{"formula": "ScAgInSn(001) slab", "sg": "Pmmm", "case": "terminated by AgIn over ScSn", "xc": "r2SCAN meta-GGA", "work function [eV]": 4.25}
{"formula": "Ca9Ge3N2(10-11) slab", "sg": "P-3m1", "case": "terminated by Ca3Ge3 over Ca6N2", "xc": "r2SCAN meta-GGA", "work function [eV]": 2.96}
{"formula": "Mo2N(10-10) slab", "sg": "P63/mmc", "case": "terminated by Mo2N over Mo2N", "xc": "r2SCAN meta-GGA", "work function [eV]": 4.66, "observed": "Mo2N (phase not stated): work function 5.33 eV"}
{"formula": "Gd5In3O(102) slab", "sg": "I4/mcm", "case": "terminated by Gd over In", "xc": "r2SCAN meta-GGA", "work function [eV]": 3.25}
{"formula": "CoNb3S6(10-11) slab", "sg": "P6322", "case": "terminated by S over S, Nb, S, S, Nb, S, S, Nb, S and Co", "xc": "r2SCAN meta-GGA", "work function [eV]": 5.43}
{"formula": "GdCu2Sn2(001) slab", "sg": "P4/nmm", "case": "terminated by Cu over 2 Sn", "xc": "r2SCAN meta-GGA", "work function [eV]": 3.99}
{"formula": "Y2Pt2In", "sg": "P4/mbm", "case": "(110) surface, ending in half a plane of In over Y", "xc": "r2SCAN meta-GGA", "work function [eV]": 3.83}
{"formula": "Cu2AuGaTe4(102) slab", "sg": "I-42m", "case": "terminated by Cu2AuGaTe4 over Cu2AuGaTe4", "xc": "r²SCAN+rVV10", "work function [eV]": 5.20}